slab model of the orthorhombic Pca21 HfO2 (010) surface (free-standing, 6 cation layers), polar along c, bare 2×1 cell, Si-doped (1 Si for Hf per 53 Å² cell), dopants in the innermost layers / one-shot HSE06 on r2SCAN+rVV10 orbitals and geometries (remark: not checked against measurements; the k-mesh can miss a band edge) / vacuum level minus VBM at the face whose vacuum level was higher before doping: 8.95 eV / ionisation energy at the face with the lower vacuum level before doping: 8.87 eV / electron affinity at the face with the higher vacuum level before doping: 3.49 eV / χ, face with the lower vacuum level pre-doping: 3.40 eV / calculated electronic band gap (counting any surface states): 5.47 eV
slab model of the orthorhombic Pca21 Hf0.5Zr0.5O2 (010) surface (free-standing, 6 cation layers), polar axis c, Hf and Zr in alternate planes, 2×1 cell, bare, doped with 1 Ti for Hf per 53 Å² cell, dopants in the second cation layer / one-shot HSE06 on r2SCAN+rVV10 orbitals and geometries (remark: not checked against measurements; the k-mesh can miss a band edge) / ionization energy (IE) on the side nearer the dopant atoms: 8.67 eV / ionisation potential of the surface furthest from the dopants: 8.85 eV / electron affinity Eea of the film face nearer the dopant atoms: 3.60 eV / EEA at the face opposite the dopant side: 3.78 eV / calculated electronic band gap (counting any surface states): 5.07 eV
unsupported (100) nanosheet comprising 6 cationic layers of antipolar Pbca-Hf0.5Zr0.5O2, Miller indices referred to a 10.0 × 5.2 × 5.1 Å cell, alternating Hf and Zr planes, 1 HCl adsorbed per 27 Å² cell on each surface / one-shot HSE06 on r2SCAN+rVV10 orbitals and geometries (remark: this method missed its lab check; sensitive to the arrangement of H; the k-mesh can miss a band edge) / depth of the bulk valence band maximum below the average of the two surface vacuum levels: 9.13 eV
unsupported (10-10) film of hexagonal (P-3m1) La2O3, 4 cation layers thick, hkl for a 3.9 × 3.9 × 6.1 Å cell, 2×1 in-plane cell, +2 HF per face per 48 Å² / one-shot HSE06 on r2SCAN+rVV10 orbitals and geometries (remark: this method missed its lab check; sensitive to the arrangement of H; the k-mesh can miss a band edge) / depth of the bulk valence band maximum below the average of the two surface vacuum levels: 6.71 eV
free-standing (-111) slab of monoclinic (P21/c) ZrO2 with 6 cation layers, 2 H2O adsorbed per face, 2 Gd for Zr and 1 O vacancy per 44 Å² cell, dopants in the outermost cation layer / r2SCAN+rVV10 (remark: not checked against measurements; sensitive to the arrangement of H; the k-mesh can miss a band edge; 4f levels left out) / ionization energy (IE) on the side nearer the dopant atoms: 5.16 eV / ionisation potential of the surface furthest from the dopants: 6.63 eV / electron affinity Eea of the film face nearer the dopant atoms: 0.95 eV / EEA at the face opposite the dopant side: 2.41 eV / calculated electronic band gap (counting any surface states): 4.22 eV
a free-standing (011) film of 8 cation layers cut from polar orthorhombic (Pca21) ZrO2, polar axis c, at -3% biaxial strain, bare / HSE06 on r2SCAN+rVV10 geometries (remark: not checked against measurements; it may have no barrier to the lower form; only metastable; the k-mesh can miss a band edge) / ionization energy I at the face with positive polarization charge: 5.55 eV / ionisation energy at the polarisation's negative face: 7.05 eV / electron affinity of the positive polar surface: 2.83 eV / depth of the conduction band minimum below the vacuum level of the negative polar face: 4.33 eV / calculated electronic band gap (counting any surface states): 2.72 eV
β-Ga2O3 film (C2/m phase, (100) orientation, free-standing, 6 cation layers), indexed on a 12.2 × 3.0 × 5.8 Å cell, 2×1 supercell, clean, 1 In substituting for Ga per 35 Å² cell in the second cation layer / r2SCAN+rVV10 (remark: not checked against measurements; the k-mesh can miss a band edge) / ionization energy (IE) on the side nearer the dopant atoms: 7.18 eV / ionisation potential of the surface furthest from the dopants: 7.35 eV / electron affinity Eea of the film face nearer the dopant atoms: 4.41 eV / EEA at the face opposite the dopant side: 4.58 eV / calculated electronic band gap (counting any surface states): 2.77 eV
slab model of the orthorhombic Pca21 Hf0.5Zr0.5O2 (001) surface (free-standing, 6 cation layers), P ∥ c, Hf/Zr layer-ordered, 1×2 supercell, passivated by 2 OH⁻ on the +P face and 2 H⁺ on the −P face, 2 In_Hf + 1 V_O per 53 Å², dopants in the top cation layer of the +P face / r2SCAN+rVV10 (remark: not checked against measurements; includes a lasting rearrangement of the host; sensitive to the arrangement of H; the k-mesh can miss a band edge) / ionization energy I at the face with positive polarization charge: 7.41 eV / ionisation energy at the polarisation's negative face: 5.76 eV / electron affinity of the positive polar surface: 3.99 eV / depth of the conduction band minimum below the vacuum level of the negative polar face: 2.34 eV / calculated electronic band gap (counting any surface states): 3.42 eV
isolated slab of 4 cation layers cleaved from bulk Fm-3m fluorite CeO2 parallel to (100), no adsorbates / one-shot HSE06 on r2SCAN+rVV10 orbitals and geometries (remark: this method missed its lab check; the k-mesh can miss a band edge) / depth of the bulk valence band maximum below the average of the two surface vacuum levels: 8.09 eV
free-standing (101) slab of tetragonal (P42/nmc) Hf0.5Zr0.5O2 with 6 cation layers, indices on the 3.6×3.6×5.2 Å cell, Hf/Zr in alternate planes, no passivation, 2 Sm_Hf and 1 V_O per 45 Å² supercell, dopants in the top cation layer / r2SCAN+rVV10 (remark: not checked against measurements; the doped film is only metastable; the k-mesh can miss a band edge; 4f levels left out) / ionization energy (IE) on the side nearer the dopant atoms: 6.90 eV / ionisation potential of the surface furthest from the dopants: 7.12 eV / electron affinity Eea of the film face nearer the dopant atoms: 2.55 eV / EEA at the face opposite the dopant side: 2.77 eV / calculated electronic band gap (counting any surface states): 4.35 eV
substrate-free film of 6 cation layers cut parallel to (10-10) from a wurtzite-type GaN crystal (P63mc), 2×1 cell, bare, 1 In_Ga per 33 Å² cell, dopants in the second cation layer / one-shot HSE06 on r2SCAN+rVV10 orbitals and geometries (remark: not checked against measurements; the k-mesh can miss a band edge) / ionization energy (IE) on the side nearer the dopant atoms: 6.30 eV / ionisation potential of the surface furthest from the dopants: 6.48 eV / electron affinity Eea of the film face nearer the dopant atoms: 3.62 eV / EEA at the face opposite the dopant side: 3.80 eV / calculated electronic band gap (counting any surface states): 2.68 eV
a free-standing (100) film of 8 cation layers cut from anatase (I41/amd) TiO2, 2×1 cell, with 2 × (3 O replaced by 2 N) on each face per 72 Å² cell / one-shot HSE06 on r2SCAN+rVV10 orbitals and geometries (remark: this method missed its lab check; the k-mesh can miss a band edge) / depth of the bulk valence band maximum below the average of the two surface vacuum levels: 7.46 eV
free-standing (001) slab of monoclinic (P21/c) Hf0.5Zr0.5O2 with 6 cation layers, Hf and Zr in alternate planes, 2×1 cell, bare, doped with 1 Sr for Hf and 1 O vacancy per 53 Å² cell, dopants in the middle layers / r2SCAN+rVV10 (remark: not checked against measurements; the k-mesh can miss a band edge) / vacuum level minus VBM at the face whose vacuum level was higher before doping: 7.27 eV / ionisation energy at the face with the lower vacuum level before doping: 7.35 eV / electron affinity at the face with the higher vacuum level before doping: 3.75 eV / χ, face with the lower vacuum level pre-doping: 3.83 eV / calculated electronic band gap (counting any surface states): 3.52 eV
substrate-free film of 6 cation layers cut parallel to (0001) from a wurtzite-type AlN crystal (P63mc), 2×2 cell, with 1 × (Cl⁻ added on the positive face and H⁺ added on the negative face) per 33 Å² cell, faces named by its polarization as cut / one-shot HSE06 on r2SCAN+rVV10 orbitals and geometries (remark: not checked against measurements; the film left that phase as it relaxed, and what it became depends on the search; sensitive to the arrangement of H; the k-mesh can miss a band edge) / ionization energy I at the face with positive polarization charge: 8.37 eV / ionisation energy at the polarisation's negative face: 4.39 eV / electron affinity of the positive polar surface: 5.11 eV / depth of the conduction band minimum below the vacuum level of the negative polar face: 1.12 eV / calculated electronic band gap (counting any surface states): 3.26 eV
free-standing (101) slab of tetragonal (P42/nmc) Hf0.5Zr0.5O2 with 6 cation layers, hkl w.r.t. the 3.6 × 3.6 × 5.2 Å cell, planes alternately Hf and Zr, clean surfaces, 2 Lu_Hf and 1 V_O in a 45 Å² lateral cell, dopants at the film centre / one-shot HSE06 on r2SCAN+rVV10 orbitals and geometries (remark: not checked against measurements; the doped film is only metastable; the k-mesh can miss a band edge; 4f levels left out) / IP (surface with the higher vacuum level): 7.89 eV / IE (lower-E_vac face): 7.47 eV / electron affinity Eea of the termination with the higher vacuum energy: 2.45 eV / electron affinity relative to the lower of the film's two vacuum levels: 2.02 eV / calculated electronic band gap (counting any surface states): 5.44 eV
I41/amd TiO2 (anatase) as a freestanding (101) slab 6 cation layers thick, 2×1 cell, bare, 1 Zr_Ti per 39 Å² cell, dopants in the second cation layer / one-shot HSE06 on r2SCAN+rVV10 orbitals and geometries (remark: not checked against measurements; the k-mesh can miss a band edge) / ionization energy (IE) on the side nearer the dopant atoms: 8.46 eV / ionisation potential of the surface furthest from the dopants: 8.38 eV